crystal & symmetry & system & method & remark & result \\
\hline
MgBe3Se4 & P-43m & +3% biaxial strain in the (001) plane, other dimensions held & DFT-PBEsol & - & hole conductivity effective mass (directional harmonic mean) 0.467 mₑ; elastic strain energy 15.40 meV/atom; mean biaxial stress (tension positive) 4.134 GPa \\
RhBaO$_{6}$I & P312 & at 10 gigapascals & DFT (LDA) & - & hole conductivity effective mass (directional harmonic mean) 3.734 mₑ \\
C$_{10}$H$_{6}$O$_{6}$ & C2/c & at 4.5 gigapascals & DFT (LDA) & - & hole conductivity effective mass (directional harmonic mean) 1.724 mₑ \\
NbCs$_{3}$O$_{4}$ & Imm2 & - & mBJ & doubtful & hole conductivity effective mass (directional harmonic mean) 7.321 mₑ \\
HfLi$_{2}$K$_{2}$S$_{4}$ & C2/m & strained +1.12% in shear between [010] and [001] & DFT-r2SCAN & doubtful & hole conductivity effective mass (directional harmonic mean) 0.769 mₑ \\
Ba5Hf4O13 & I4/mmm & - & DFT-PBEsol & doubtful & hole conductivity effective mass (directional harmonic mean) 1.452 mₑ \\
C$_{4}$H$_{8}$CuN$_{2}$O$_{4}$ & P2$_{1}$/c & at 6 gigapascals & r²SCAN+D3(BJ) & - & hole conductivity effective mass (directional harmonic mean) 3.317 mₑ; maximum local spin moment 0.669 μB \\
Bi$_{2}$OSe$_{2}$ & P4/nmm & at 2 gigapascals & rev-vdW-DF2 & - & hole conductivity effective mass (directional harmonic mean) 0.212 mₑ \\
Ti$_{3}$Ca$_{4}$O$_{10}$ & I4/mmm & - & mBEEF & - & hole conductivity effective mass (directional harmonic mean) 1.411 mₑ \\
CdSiN$_{2}$ & I-42d & biaxially strained by +1.2% in the (001) plane & DFT-r2SCAN & doubtful & hole conductivity effective mass (directional harmonic mean) 1.058 mₑ \\
TiCa$_{2}$Se$_{4}$ & Cmmm & - & DFT-PBEsol & doubtful: the gap is so narrow that the bands may be inverted & hole conductivity effective mass (directional harmonic mean) 0.237 mₑ \\
PbSrTeO$_{6}$ & P312 & - & DFT-r2SCAN & - & hole conductivity effective mass (directional harmonic mean) 4.539 mₑ; Voigt–Reuss–Hill shear modulus 41.27 GPa; E$_{Hill}$ 107.5 GPa; c$_{11}$ 199.5 GPa; c$_{12}$ 105.9 GPa \\
Cd$_{3}$PbS$_{4}$ & Pm & biaxially strained by +0.75% in the (001) plane & DFT-r2SCAN & - & hole conductivity effective mass (directional harmonic mean) 0.888 mₑ; elastic strain energy 0.550 meV/atom; mean biaxial stress (tension positive) 0.477 GPa \\
BSb & P42/mnm & +2.4% shear strain between [110] and [001] & TASK & - & hole conductivity effective mass (directional harmonic mean) 0.241 mₑ \\
AlScLi$_{2}$O$_{4}$ & R-3m & - & mBJ & - & hole conductivity effective mass (directional harmonic mean) 1.397 mₑ \\
NbNaO$_{3}$ & P4mm & strained +3.6% in shear between [001] and [110] & DFT-HSE06 & doubtful & hole conductivity effective mass (directional harmonic mean) 1.486 mₑ \\
Cs$_{2}$SeI$_{6}$ & Fm-3m & - & N12 & doubtful & hole conductivity effective mass (directional harmonic mean) 0.899 mₑ \\
NiRb$_{2}$Cl$_{5}$ & I4mm & - & DFT-r2SCAN & - & hole conductivity effective mass (directional harmonic mean) 1.776 mₑ; Voigt–Reuss–Hill shear modulus 7.11 GPa; E$_{Hill}$ 18.31 GPa; c$_{11}$ 22.40 GPa; c$_{12}$ 8.88 GPa; c$_{13}$ 11.43 GPa \\
SnGe$_{3}$Se$_{3}$Te & Pm & biaxially strained by +2.4% in the (001) plane & rev-vdW-DF2 & - & hole conductivity effective mass (directional harmonic mean) 0.448 mₑ; elastic strain energy 6.084 meV/atom; mean biaxial stress (tension positive) 1.522 GPa \\
urea (CH$_{4}$N$_{2}$O) & - & at 4 gigapascals & r²SCAN+rVV10 & - & hole conductivity effective mass (directional harmonic mean) 4.153 mₑ \\
Ti$_{4}$Sn$_{3}$SrO$_{12}$ & Amm2 & -1.5% axial strain in the [010] direction & SG4 & doubtful & hole conductivity effective mass (directional harmonic mean) 0.848 mₑ \\
PbIn2SnO6 & R-3 & at 3 GPa & DFT-r2SCAN & doubtful & hole conductivity effective mass (directional harmonic mean) 1.339 mₑ \\
NaCP & Cm & at 0.5 gigapascals & WC & doubtful & hole conductivity effective mass (directional harmonic mean) 1.663 mₑ \\
WSrO$_{4}$ & P2/c & +1.5% axial strain in the [001] direction & DFT-PBEsol & - & hole conductivity effective mass (directional harmonic mean) 1.841 mₑ; elastic strain energy 1.214 meV/atom; uniaxial normal stress (compression negative) 2.044 GPa \\